[HSE06+D3(BJ)] TaZrS3Te (space group P3m1): volume per atom = 21.2 Å³ per atom
[SevenNet-l3i5 (machine-learned potential)] ordered Cs0.5Na0.5MgSb (space group P-3m1): enthalpy of formation = -0.49 eV/atom
[r2SCAN+D3(BJ)] 1T-PtSe2 (space group P-3m1), +2.25% shear, axes [11-20] and [0001] (remark: without LO-TO splitting): highest optical phonon frequency at Γ = 228 cm^-1
[BEEF-vdW] Bi3Sb2S (space group P-3m1): N(E) within ~0.2 eV of EF = 0.647 states/eV per atom
[TPSS] Tl2AsBi (space group I-42d) (remark: doubtful: it includes the strain energy of another functional's geometry): enthalpy of formation = 0.23 eV/atom
[PBEsol] ZrPdGe (space group P63mc): softest optical mode frequency at q = 0 (negative if unstable) = 105.7 cm^-1, phonon contribution to the basal-plane electrical resistivity at room temperature = 45.26 uOhm cm, phonon-limited resistivity along the c axis at room temperature = 90.46 uOhm cm, electron-phonon coupling constant λ = 0.308, mean free path le of conduction electrons at room temperature = 11.55 nm
[optB88-vdW+U+SOC] K2MnCl5Br (space group I4mm): magnetization M = 0.33 μB/atom
[r2SCAN+D3(BJ)-ATM] ordered Mg0.25Hg0.75Se0.25Te0.75 (space group R3m), ε_biax = +1.6% in the (0001) plane, all other strains zero: elastic strain energy = 5.108 meV/atom, mean in-plane stress (negative in compression) = 1.493 GPa
[SevenNet-l3i5 (machine-learned potential)] TiMo3CN3 (space group Pm-3m): shear modulus (VRH average) = 39.80 GPa, Hill Young's modulus EH = 113.5 GPa, C11 = 482.2 GPa, C12 = 140.3 GPa, C44 = 5.02 GPa, ν (Hill average) = 0.426
[SevenNet-l3i5 (machine-learned potential)] Mg3Pd6Ag2Au (space group C2/m), (001) in-plane biaxial strain of +1.6%: softest optical mode frequency at q = 0 (negative if unstable) = 57.71 cm^-1
[PBEsol] MnZnP2O7 (space group C2): crystallographic density Dx = 4.031 g/cm3, average nearest-neighbor distance = 1.634 Å, length of lattice vector a = 6.566 Å, lattice parameter b = 8.392 Å, cell length c = 4.521 Å, conventional-cell β = 103.3 °
[HSE06] SrAu2Al3 (space group P6/mmm): N(E) within ~0.2 eV of EF = 0.263 states/eV per atom